Computed values

Ni3Fe2O6 (C2/m) by r²SCAN → volume per atom 9.8 Å³ per atom